formula & case & theory & remark & energy of the molecule beside the bond before it reacts (relative to the free gas and the empty glass) [eV] \\
\hline
amorphous SiCN:H with a hydrogen content of 39 at.% (simulation cell Si$_{36}$N$_{22}$C$_{28}$H$_{54}$) & reaction Si-H + CH3OH → Si-OCH3 + H2 of one molecule with one Si-H bond, cleavage of one 1.49 Å bond chosen for a low-lying transition state, between an attacked Si bonded to 1 H, 2 N and 1 C and a leaving H bonded to 1 Si & r2SCAN on r2SCAN+rVV10 geometries & not checked against measurements; the glass is a bond-switching model & -0.28 \\
amorphous porous organosilicate (SiCOH) with a 2:3 molar ratio of methyl groups to silicon (Si$_{27}$C$_{18}$O$_{45}$H$_{54}$ structural model) & reaction Si-O + H2 → Si-H + H-O of one molecule with one Si-O bond, single typical site: bond length 1.62 Å, Si under attack with 3 O and 1 C neighbors, departing O with 2 Si neighbors and a bond angle of 139° & rev-vdW-DF2 on r2SCAN+rVV10 geometries & not checked against measurements; the glass is a bond-switching model & -0.10 \\